With r2SCAN ΔSCF on r2SCAN+rVV10 geometries, we obtain for a B atom (in BCl2; bonded to 2 Cl, and to O of the surface) of reacted BCl3 (split into BCl2 (on O and Zn) and Cl (on Zn)) on clean wurtzite ZnO(10-10) (coverage 0.75 per nm²) (remark: not checked against measurements; other products may be lower) an initial-state contribution to the B 1s core-level shift relative to B bonded to 3 Cl in gas-phase BCl3 of -0.09 eV.